- ordered In0.5Ga0.5Se0.5Te0.5 (space group P63mc, No. 186), sheet, layer count 3: HISS+SOC (remark: doubtful) EA 4.62 eV